Calculated properties

* HfO2 (hafnium oxide) in #29, hafnium-site titanium, total magnetic moment 1 μB for q = +1 and 0 μB for q = 0: DD-r2SCAN (remark: the same atoms are lower as another defect; such values missed their lab check) effective mode energy in charge state +1, one-dimensional +1/0 configuration coordinate 28 meV, Franck–Condon relaxation energy in charge state 0 after a vertical transition from charge state +1 1.40 eV, Huang–Rhys S of the final charge state 0 after a vertical transition at the geometry of charge state +1 40, effective mode energy in charge state 0, one-dimensional +1/0 configuration coordinate 30 meV, 0 K emission peak width (FWHM) for capture of a CBM electron by the +1 charge state 0.55 eV
* InGaZnO4 (IGZO) in #10, gallium-site manganese, ordered-cation model, N↑ − N↓ equivalent to 2 μB at q = +2 and 3 μB at q = +1: HISS (remark: such values missed their lab check) effective mode energy in charge state +2, one-dimensional +2/+1 configuration coordinate 39 meV, Franck–Condon relaxation energy in charge state +1 after a vertical transition from charge state +2 1.47 eV, Huang–Rhys S of the final charge state +1 after a vertical transition at the geometry of charge state +2 34, effective mode energy in charge state +1, one-dimensional +2/+1 configuration coordinate 40 meV, 0 K emission peak width (FWHM) for capture of a CBM electron by the +2 charge state 0.64 eV
* monoclinic zirconia in #14, zirconium-site lithium, total magnetic moment 0 μB for q = -1 and 1 μB for q = -2: HISS (remark: one charge is never the lowest (negative U); one vibration describes it poorly; such values missed their lab check) effective mode energy in charge state -1, one-dimensional -1/-2 configuration coordinate 109 meV, effective mode energy in charge state -2, one-dimensional -1/-2 configuration coordinate 40 meV
* beta-silicon nitride in #176, nitrogen-site arsenic, N site with Si coordination number 3 and average bond distance 1.74 Å, supercell moment 1 μB for charge +1, 0 μB for charge 0, metastable atomic arrangement for charge +1: r2SCAN (remark: one charge is never the lowest (negative U); such values missed their lab check) effective mode energy in charge state +1, one-dimensional +1/0 configuration coordinate 37 meV, Franck–Condon relaxation energy in charge state 0 after a vertical transition from charge state +1 1.36 eV, Huang–Rhys S of the final charge state 0 after a vertical transition at the geometry of charge state +1 27, effective mode energy in charge state 0, one-dimensional +1/0 configuration coordinate 46 meV, 0 K emission peak width (FWHM) for capture of a CBM electron by the +1 charge state 0.56 eV